DFT results

Crystal  Case  Method  Remark  Quadrupole coupling C_Q of ⁶⁷Zn [MHz]
amorphous In-Ga-Zn oxide (In:Ga:Zn = 1:3:6)  Zn atom (bonded to 3 O; to 4 O without the defect; 2.12 Å from the defect) at an O vacancy (charge 0; the missing O was bonded to 2 Ga and 2 Zn; nearest metals Ga at 1.4 Å, Ga at 1.6 Å, Zn at 2.1 Å, Zn at 2.5 Å and Zn at 3.3 Å)  HSE06 on r²SCAN geometries  such values missed their lab check; a learned potential made the glass  35.9
amorphous indium gallium zinc oxide with an atomic ratio of In:Ga:Zn = 1:3:2  Zn atom (bonded to 5 O; to 4 O without the defect; 2.65 Å from the defect) at interstitial H (charge -1; as a hydroxyl; nearest metals Ga at 2.4 Å, Ga at 2.5 Å, Zn at 2.6 Å, Zn at 2.7 Å and In at 2.8 Å)  LAK on r²SCAN geometries  such values missed their lab check; a learned potential made the glass; metals trap two of the electrons, and in HSE06 such forms are almost never as stable as charge +1  17.6